| Formula | System | Method | Remark | Core-level In 3d binding-energy shift (relative to its element's mean in the defect-free film) [eV] |
|---|---|---|---|---|
| amorphous In-Zn oxide (In:Zn = 1:5) | In atom (with a share of the trapped electrons; neighbours O at 2.13, 2.20, 2.24, 2.39 and 2.42 Å; nearest metal Zn at 2.60 Å; 3.0 Å from the defect) at interstitial H (charge -1; as a hydroxyl; nearest metals Zn at 2.5 Å, Zn at 2.5 Å, Zn at 2.6 Å, Zn at 2.7 Å and In at 2.9 Å) | LAK ΔSCF on r2SCAN geometries | not checked against measurements; a learned potential made the glass; it may ionize in a larger cell; metals trap two of the electrons, and in HSE06 such forms are almost never as stable as charge +1; includes a lasting rearrangement of the glass; without the cell's charged background, about 0.2 eV higher per unit of positive charge | -0.61 |
| amorphous In-Ga-Zn oxide (In:Ga:Zn = 2:1:3) | In atom (with a share of the trapped electrons; neighbours O at 2.16, 2.20, 2.25 and 2.29 Å; nearest metal Ga at 2.70 Å; 5.56 Å from the defect) at an O vacancy holding one H (charge -1; as H on metal; the missing O was bonded to 2 In, 1 Ga and 1 Zn; nearest metals In at 2.0 Å, In at 2.2 Å, Zn at 2.5 Å, Ga at 3.0 Å and Zn at 3.1 Å) | r2SCAN ΔSCF | not checked against measurements; a learned potential made the glass; metals trap two of the electrons, and in HSE06 such forms are almost never as stable as charge +1; without the cell's charged background, about 0.2 eV higher per unit of positive charge | -0.35 |
| amorphous In-Ga-Zn oxide (In:Ga:Zn = 4:2:3) | In atom (with a share of the trapped electrons; neighbours O at 2.13, 2.17 and 2.25 Å; nearest metal In at 2.95 Å; 1.88 Å from the defect) at an O vacancy with one H 3.5 Å away (charge -1; as H on metal; the missing O was bonded to 3 In and 1 Zn; the metals nearest to the vacant site are In at 1.9 Å, In at 2.2 Å, In at 2.2 Å, In at 2.4 Å and Zn at 2.9 Å) | r2SCAN ΔSCF | not checked against measurements; a learned potential made the glass; it may ionize in a larger cell; metals trap two of the electrons, and in HSE06 such forms are almost never as stable as charge +1; without the cell's charged background, about 0.2 eV higher per unit of positive charge | -0.52 |
| a-InGaO (In:Ga = 1:2) | In atom (neighbours O at 2.06, 2.12, 2.14, 2.21 and 2.29 Å; nearest metal In at 3.12 Å; 2.2 Å from the defect) at an O vacancy (charge +2; the missing O was bonded to 2 In and 1 Ga; nearest metals In at 2.2 Å, In at 2.3 Å, Ga at 2.8 Å, Ga at 3.3 Å and Ga at 3.5 Å) | HSE06 ΔSCF on r2SCAN geometries | not checked against measurements; a learned potential made the glass; includes a lasting rearrangement of the glass; without the cell's charged background, about 0.2 eV higher per unit of positive charge | 0.67 |